Task: estimate the PBEsol result for AlGa2Pt2Sc [P-3m1].
Answer: density of states N(E) averaged over approximately EF ± 0.2 eV 0.413 states/eV per atom

Q: What does PBEsol give for Sn5Se7 [C2/m]?
A: The average volume per atom is 26 Å^3/atom.

Q: What does HSE12 give for cadmium cyanamide [R-3m]?
A: The calculated minimum direct energy gap is 4.059 eV.

Q: What does r2SCAN give for Ag2MgSe3SiTe [Cm] (remark: doubtful)?
A: The reciprocal of the direction-averaged inverse hole effective mass is 0.703 m_0.

Q: What does r²SCANh give for CuAgZnBr4 [P1] (P1 order with 50% unlike pairs)?
A: The calculated bandgap energy is 2.5 eV.

Task: estimate the HLE17 result for gamma-MoC [P-6m2].
Answer: density of states N(E) averaged over approximately EF ± 0.2 eV 0.238 states/eV per atom and average electron speed at the Fermi level 5.505 10⁵ m/s

Q: What does MACE-MPA-0 (machine-learned potential) give for GaRh2Sc [Cmcm]?
A: The lowest zone-center optical phonon frequency (negative if imaginary) is 57.32 1/cm.

Task: estimate the LDA result for AuRu4Ta [F-43m].
Answer: density of states N(E) averaged over approximately EF ± 0.2 eV 1.340 states/eV per atom

Q: What does AM05 give for AlAuSc [P-62c] (+1.6% biaxial strain in the (10-10) plane, other dimensions held)?
A: The density of states N(E) averaged over approximately EF ± 0.4 eV is 0.487 states/eV per atom.

Q: What does AM05+SOC give for UWB4 [Cmmm] (+1% biaxial strain in the (001) plane)?
A: The density of states N(E) averaged over approximately EF ± 0.4 eV is 0.811 states/eV per atom and the largest single-atom μ_orb (magnitude) is 0.429 μB.

Q: What does r²SCAN+rVV10 give for SSe3TiZr [Pm]?
A: The avg. NN distance at the Zr site (6 neighbors) is 2.650 Å.

Task: estimate the PBEsol result for Ge2Ni2Ru5Si2 [P3m1] (on the lattice of Co5Ni2Si2Ge2).
Answer: density of states N(E) averaged over approximately EF ± 0.4 eV 0.646 states/eV per atom

Task: estimate the PBEsol result for Ni5Pt7 [Pmm2] (-1% biaxial strain in the (010) plane).
Answer: average volume per atom 13 Å^3/atom

Q: What does HSE12 give for Cd5FeY [P4/mmm] (+0.8% biaxial strain in the (110) plane) (remark: not the ground state)?
A: The density of states N(E) averaged over approximately EF ± 0.4 eV is 0.424 states/eV per atom and the highest spin moment of any atom is 3.172 μB.

Q: What does MACE-MPA-0 (machine-learned potential) give for Mo5NbW4 [P4/mmm]?
A: The lowest zone-center optical phonon frequency (negative if imaginary) is 53.89 1/cm.

Q: What does HSE06 give for YGe [F-43m]?
A: The calculated bandgap energy is 0.0 eV.
Experiment gives YGe (Cmcm) a band gap of 0 eV (metallic, no gap).

Q: What does PBEsol give for Co2Fe3 [P-3m1] (-1.5% biaxial strain in the (0001) plane)?
A: The density of states N(E) averaged over approximately EF ± 0.2 eV is 0.674 states/eV per atom, the spin polarization near the Fermi level is -51.11 %, the highest spin moment of any atom is 2.709 μB, the strain energy Es is 6.107 meV atom⁻¹ and the mean in-plane stress σ∥ (positive = tensile) is -5.246 GPa.

Q: What does r2SCAN give for AlIrO4 [I41md] (at 5 GPa)?
A: The lattice parameter along the a axis is 6.228 Å, the lattice parameter c is 5.950 Å, the crystal density is 8.151 g/cc, the mean distance to the closest neighbouring atom is 1.879 Å, the minimum distance from Ir to its nearest neighbors is 1.908 Å and the longest center-to-vertex distance in the Ir coordination polyhedron is 1.969 Å.

Q: What does PET-OMAD-S (machine-learned potential) give for 2H-niobium disulfide (remark: doubtful: it includes the strain energy of another functional's geometry)?
A: The total energy with respect to the R3m structure is -8.12 meV atom⁻¹.

Q: What does HSE06 give for Cd4HgSe6Zn [P3m1]?
A: The calculated bandgap energy is 1.1 eV.

Task: estimate the PET-OMat-S (machine-learned potential) result for AsFePd [P4/nmm].
Answer: lowest zone-center optical phonon frequency (negative if imaginary) 73.99 1/cm

Task: estimate the PBEsol result for Ag2SnSTe2 [P3m1].
Answer: crystal density 7.389 g/cc, mean distance to the closest neighbouring atom 2.803 Å, lattice parameter along the a axis 4.033 Å, lattice parameter c 9.920 Å and avg. NN distance at the Ag site (6 neighbors) 2.833 Å

Q: What does RPA@r²SCAN give for Ag5PdSn2 [R3m] (remark: doubtful: it includes the strain energy of another functional's geometry)?
A: The formation energy from the elements is -0.1 eV/atom.

Task: estimate the r2SCAN result for AlPbSb [P-3m1].
Answer: average volume per atom 34 Å^3/atom

Task: estimate the PBEsol result for Cr7Ga [I4/mmm] (remark: doubtful).
Answer: density of states N(E) averaged over approximately EF ± 0.2 eV 0.586 states/eV per atom, spin polarization near the Fermi level 5.11 %, Voigt–Reuss–Hill shear modulus 113.5 GPa, Hill-averaged Young's modulus 266.1 GPa, elastic modulus C11 253.5 GPa and elastic modulus C12 18.15 GPa

Q: What does rMS-RPBEl give for Ge2InTe3 [Immm] (+3% biaxial strain in the (001) plane)?
A: The density of states N(E) averaged over approximately EF ± 0.2 eV is 0.411 states/eV per atom.

Q: What does PBEsol+SOC give for AcFeIO6 [P312]?
A: The highest spin moment of any atom is 0.001 μB.

Q: What does MACE-MPA-0 (machine-learned potential) give for BaPt4Y [F-43m]?
A: The average volume per atom is 20 Å^3/atom.

Task: estimate the EAM (force field) result for Co4MoPt [F-43m] (+2% biaxial strain in the (001) plane).
Answer: strain energy Es 7.363 meV atom⁻¹ and mean in-plane stress σ∥ (positive = tensile) 4.543 GPa

Q: What does mBJ give for perovskite cadmium titanate [Pnma]?
A: The optical absorption threshold at 10 per micron is 3.487 eV, the optical reflectance for 589 nm light is 17.30 %, the 589 nm refractive index is 2.425, the optical extinction coefficient at a wavelength of 589 nm is 0.000, the 193 nm refractive index is 1.849 and the optical extinction coefficient at a wavelength of 193 nm is 1.208.

Q: What does PBEsol give for pyrochlore yttrium ruthenate (-2% biaxial strain in the (001) plane) (remark: doubtful)?
A: The strain energy Es is 10.36 meV atom⁻¹ and the mean in-plane stress σ∥ (positive = tensile) is -6.956 GPa.

Task: estimate the r²SCAN+rVV10 result for HfNbS3Te [P3m1].
Answer: lattice parameter along the a axis 3.571 Å, lattice parameter c 12.29 Å, crystal density 6.059 g/cc, mean distance to the closest neighbouring atom 2.564 Å, minimum distance from Hf to its nearest neighbors 2.487 Å and longest center-to-vertex distance in the Hf coordination polyhedron 2.487 Å